{"compound": "LuCsTe2", "space_group": "R-3m, rhombohedral", "method": "PET-OMAD-S (machine-learned potential)", "elastic stiffness coefficient c44 [GPa]": 19.92, "Hill-averaged Poisson ratio": 0.284, "aggregate compressional wave velocity V_P [km/s]": 2.726, "polycrystalline shear wave velocity [km/s]": 1.497, "elastic Debye temperature θ_D [K]": 149.2}
{"compound": "Ti3Nb3Ge2Si", "space_group": "P31m", "system": "neutral Nb-on-Ti antisite, 27-atom cell", "method": "MS-B86bl", "electronic density of states near the Fermi level (within about 0.4 eV) [states/eV per atom]": 0.793}